A 2D sheet of Zn2FeO6 was studied in DFT (PBEsol) (remark: doubtful), where its WF equals 7.98 eV.